Simulation summary

Crystal	Symmetry	Theory	Spectral position of the reflectivity minimum [nm]	Reflectivity at the dip [%]
ScRh2Zn	P4/mmm	r2SCAN	610	47
Zn15Au2Zr2	R-3m, no. 166	r2SCAN	570	49
La6P2TeSe3	C2/m	r2SCAN+rVV10	660	7
AuAgTa	P4/nmm, no. 129	r2SCAN	560	59
tricopper arsenide	Pmmn, no. 59	r2SCAN	720	59
Zn4MoZr	F-43m, no. 216	r2SCAN	740	49
Zn2RhTi	P2_1/m, no. 11	r2SCAN	470	48
SnPtRhNi	F-43m, no. 216	r2SCAN	670	43
GdIn	P4/mmm	r2SCAN	730	48
La4PTe3	Cmmm, no. 65	r2SCAN+rVV10	670	12
Al2Zn2Ag7	Imm2, no. 44	r2SCAN	480	62
Al2TaHf	P4/mmm, no. 123	r2SCAN	450	44
ZnMnSc2C	P4/mmm, no. 123	r2SCAN	620	41
Ru3MoV12	P4/mmm, no. 123	r2SCAN	460	56
GaPdRhTi	I-4m2, no. 119	r2SCAN	480	50
ZnPd4Sc5	P4/mmm, no. 123	r2SCAN	420	27
ZnMgYCa	F-43m, no. 216	r2SCAN	620	46
WTi2C3	C2/m, no. 12	r2SCAN	520	37
In2Sc6CO	Fm-3m, no. 225	r2SCAN	570	43
IrMnHf2	Fm-3m, no. 225	r2SCAN	610	49
Sc3MgY3Se8	R-3m, no. 166	r2SCAN	570	6
SrCa2GeN	P4/mmm	r2SCAN	620	13
GaNi3Y2Si4	P-4m2, no. 115	r2SCAN	690	45
CuPdRhZr	F-43m, no. 216	r2SCAN	520	49
AlY4Ge4	C2/m, no. 12	r2SCAN	420	45
HfMg15	P-6m2, no. 187	r2SCAN	530	78
Cu6SrSb2	P4/mmm, no. 123	r2SCAN	420	38
Ga6Au3La2	P-62m, no. 189	r2SCAN	500	49
BaMg2Au2Ga2	R-3m	r2SCAN	460	43
Ti4CSe5	C2/m, no. 12	r2SCAN	470	31
Sn4GaIn5	P4/mmm, no. 123	r2SCAN	540	82
Hf3Ni2Au3	P-62m	r2SCAN	490	42